DFT results

Task: estimate the LDA result for Ga$_{2}$InO$_{6}$Y (space group R3).
Answer: formation energy per atom -2.55 eV atom⁻¹

Task: estimate the PBEsol result for Al$_{2}$Sb$_{3}$Sc (space group P-6m2).
Answer: formation energy per atom -0.24 eV atom⁻¹

Q: What does PBEsol give for Ba2OsInO6 (space group Fm-3m) (remark: not the ground state)?
A: The formation energy per atom is -2.02 eV atom⁻¹.

Task: estimate the PBE result for Al$_{2}$NiRh (space group P4/mmm).
Answer: formation energy per atom -0.85 eV atom⁻¹

Task: estimate the PBEsol result for LaLuMgO$_{4}$ (space group I4mm).
Answer: formation energy per atom -3.22 eV atom⁻¹

Q: What does LDA give for Cr$_{3}$GeP (space group P-42$_{1}$m) (remark: doubtful: it includes the strain energy of another functional's geometry)?
A: The formation energy per atom is 0.10 eV atom⁻¹.

Q: What does r2SCAN give for Ru3PtIrSi5 (space group P4mm)?
A: The formation energy per atom is -0.45 eV atom⁻¹.

Q: What does PET-MAD-S 1.6+D3(BJ) (machine-learned potential) give for BrHgI (space group P-4m2)?
A: The formation energy per atom is -0.64 eV atom⁻¹.

Q: What does PET-OMat-S (machine-learned potential) give for CaSi$_{6}$ (space group Cmcm)?
A: The formation energy per atom is -0.05 eV atom⁻¹.

Q: What does r2SCAN give for hafnium monosilicide (space group Cmmm)?
A: The formation energy per atom is -0.45 eV atom⁻¹.
When HfSi (Pnma) is measured, the formation enthalpy is -142 kJ/mol, or -0.737 eV/atom (298 K).

Task: estimate the PET-OMat-S (machine-learned potential) result for Sn3SiGe4 (space group P-43m).
Answer: formation energy per atom 0.06 eV atom⁻¹

Task: estimate the SevenNet-l3i5 (machine-learned potential) result for Pd3Co2NiSi3 (space group Pm).
Answer: formation energy per atom -0.56 eV atom⁻¹

Task: estimate the PBE result for S$_{4}$SnZr (space group Cmmm).
Answer: formation energy per atom -0.83 eV atom⁻¹

Task: estimate the r2SCAN result for TlGeI3 (space group Pm-3m).
Answer: formation energy per atom -0.56 eV atom⁻¹

Task: estimate the r2SCAN+rVV10 result for ordered SrCl$_{0.4}$Br$_{1.6}$ (space group P4/n).
Answer: formation energy per atom -2.71 eV atom⁻¹

Q: What does PBE+U give for LiAgMn2F6 (space group P21/m)?
A: The formation energy per atom is -2.63 eV atom⁻¹.

Task: estimate the SevenNet-l3i5 (machine-learned potential) result for Hf3SnO8 (space group Amm2).
Answer: formation energy per atom -2.99 eV atom⁻¹

Q: What does r2SCAN give for Co$_{2}$IrSi$_{6}$ (space group P-3m1)?
A: The formation energy per atom is -0.44 eV atom⁻¹.

Task: estimate the SevenNet-l3i5 (machine-learned potential) result for a 2D sheet of ordered In$_{0.5}$Ga$_{0.5}$Se.
Answer: formation energy per atom -0.53 eV atom⁻¹

Q: What does LDA give for Hf$_{2}$N$_{2}$Se (space group P-3m1) (remark: doubtful: it includes the strain energy of another functional's geometry)?
A: The formation energy per atom is -1.90 eV atom⁻¹.

Task: estimate the PBE+D3 result for gallium(II) telluride (space group P6$_{3}$mc) (remark: doubtful: it includes the strain energy of another functional's geometry).
Answer: formation energy per atom -0.36 eV atom⁻¹
In the lab, GaTe (C2/m) shows a formation enthalpy of -78.8 kJ/mol, or -0.40835 eV/atom (298 K, calorimetry).

Task: estimate the MACE-MPA-0+D3(BJ) (machine-learned potential) result for SnSiO4 (space group C2/c).
Answer: formation energy per atom -2.19 eV atom⁻¹

Q: What does r2SCAN give for ordered PbHf$_{0.5}$Ti$_{0.5}$O$_{3}$ (space group P4mm)?
A: The formation energy per atom is -2.72 eV atom⁻¹.

Task: estimate the AM05 result for PtReSb (space group F-43m).
Answer: formation energy per atom 0.80 eV atom⁻¹